{"compound": "ordered AlAs₀.₂₅Sb₀.₇₅", "space_group": "Pmm2", "method": "r2SCAN", "lowest optical phonon at the zone centre (negative if imaginary) [cm⁻¹]": 66.19, "mean lattice thermal conductivity at 300 K [W/(m K)]": 40.97, "mean lattice thermal conductivity at 300 K with a single isotope of each element [W/(m K)]": 42.29}
{"compound": "RbNaMg₂P₂", "space_group": "P4mm", "method": "r2SCAN", "lattice constant a [Å]": 4.375, "lattice constant c [Å]": 7.897, "density [g/cm³]": 2.406, "mean distance to the nearest neighbour [Å]": 2.843}
{"compound": "NiS₆F₂", "space_group": "C2/m", "method": "rVV10", "hole mass (harmonic mean over directions) [m_e]": 1.464, "shear modulus (Hill average) [GPa]": 11.07, "Young's modulus (Hill average) [GPa]": 28.93, "Poisson's ratio (Hill average)": 0.307}
{"compound": "MgZn2WAs4", "space_group": "I-42m", "method": "LDA", "volume [Å³/atom]": 23}